First-principles data

Within HSE06, tetragonal Pd3Sn (space group I4/mmm) is found to have a DOS within ~0.4 eV of EF of 0.282 states/eV per atom.
A tin-on-indium substitution in cubic ScIr2In (space group Fm-3m) (1 in every 8 substituted) was studied in HSE12s, where its DOS within ~0.4 eV of EF equals 0.357 states/eV per atom.
Within r2SCAN-L, a neutral selenium-site vacancy (next to 6 Sc) in monoclinic ScSbSeTe2 (space group C2/m) (30 atoms/cell) is found to have a DOS within ~0.4 eV of EF of 0.269 states/eV per atom.
A silver-on-zinc substitution (next to 2 Cu, 4 Ir and 6 Zn) in tetragonal Ir2CuZn5 (space group I4/mmm) (1 in every 20 substituted) was studied in PBEsol, where its DOS within ~0.4 eV of EF equals 0.331 states/eV per atom.
Within HISS, Sc4AuSeS2 (space group P2/m) is found to have a DOS within ~0.4 eV of EF of 0.423 states/eV per atom.
tetragonal TiNbPt6 (space group P4/mmm) was studied in mBEEF, where its DOS within ~0.4 eV of EF equals 0.925 states/eV per atom.
Within r2SCAN+rVV10, a silicon-on-carbon substitution (site 2 of 6) in trigonal Ta3TiV2C6 (space group P3m1) (1 in every 24 substituted) (remark: doubtful: the cells may differ in a second way, such as a distortion that only some of them made, so their differences needn't come from the stated change) is found to have a DOS within ~0.4 eV of EF of 0.372 states/eV per atom.
Within HSE03, an iodine-on-selenium substitution in monoclinic MgAgSe2O6 (space group C2/m) (1 in every 6 substituted) (remark: doubtful: the cell isn't fully relaxed) is found to have a DOS within ~0.4 eV of EF of 0.071 states/eV per atom.
Within rVV10, a neutral sulfur-site vacancy (site 6 of 8) in trigonal WMo2VS8 (space group P3m1) (36 atoms/cell) is found to have a DOS within ~0.4 eV of EF of 0.197 states/eV per atom, a spin polarisation of the electronic states near the Fermi level of -25.28 %, a net spin magnetic moment per cell of 2.513 Bohr magnetons and a maximum local spin moment of 0.765 Bohr magnetons.
A cadmium-on-indium substitution in tetragonal Mg4Ag3In (space group P4/mmm) (1 in every 4 substituted) was studied in PBEsol (remark: doubtful), where its DOS within ~0.4 eV of EF equals 0.260 states/eV per atom.
La3AlO (space group Cmcm) was studied in r2SCAN+rVV10, where its DOS within ~0.4 eV of EF equals 0.814 states/eV per atom.
A sulfur-on-tellurium substitution (site 1 of 2) in monoclinic Y4SnPTe2 (space group P2/m) (1 in every 8 substituted) was studied in r²SCAN, where its DOS within ~0.4 eV of EF equals 0.285 states/eV per atom.
tetragonal MgLaRhSi2 (space group I-4m2) was studied in HSE06, where its DOS within ~0.4 eV of EF equals 0.334 states/eV per atom.
Within r²SCAN, an aluminum-on-tin substitution (6-fold site) in rhombohedral Pt2AuSn4 (space group R-3m) (1 in every 16 substituted) is found to have a DOS within ~0.4 eV of EF of 0.324 states/eV per atom.
A phosphorus-on-nitrogen substitution (site 2 of 3) in monoclinic Hf4Zr2CN5 (space group C2/m) (1 in every 15 substituted) was studied in HSE06, where its DOS within ~0.4 eV of EF equals 0.244 states/eV per atom.
CaCuAl (space group Pnma) was studied in r²SCAN, where its DOS within ~0.4 eV of EF equals 0.371 states/eV per atom.